Calculated properties

InGaZnO4 [P2/m, no. 10], Zn_Ga–Mg_Zn, Ga and Zn ordered in rows, charge -1, atom: Mg with 5 O at 1.94 to 2.12 Å, part of the defect
functional: r2SCAN ΔSCF
remark: such values missed their lab check, which had only other elements; the frozen core may make Mg's shifts 10 to 20% too large
Mg 2p BE shift referenced to the magnesium-on-zinc defect with charge 0: -0.55 eV
Mg 2p initial-state CLS vs. Mg_Zn (q = 0): -0.54 eV
final-state relaxation contribution to the Mg 2p BE shift (reference: Mg on the Zn sublattice at charge 0): -0.01 eV

MgO [Fm-3m], vacancy of O next to a vacancy of O, charge 0, atom: Mg with 4 O at 2.10 to 2.12 Å, 2.1 Å from the defect
functional: PBEsol ΔSCF on r2SCAN geometries
remark: such values missed their lab check, which had only other elements; the frozen core may make Mg's shifts 10 to 20% too large
E_B(Mg 2p) − E_B(Mg 2p, perfect crystal): -0.59 eV